DFT results

triclinic Gd8V7O24 (P-1) | r²SCAN+U | formation energy: -3.23 eV per atom
orthorhombic Ba7Cu2Bi (Cmc21) | r²SCAN+rVV10 | formation energy: -0.25 eV per atom
monoclinic Tl2Se2O7 (C2/c) | r²SCAN+rVV10 | formation energy: -0.81 eV per atom
rhombohedral Pt2Nb14N13 (R3m) | DFT (r2SCAN) | formation energy: -1.23 eV per atom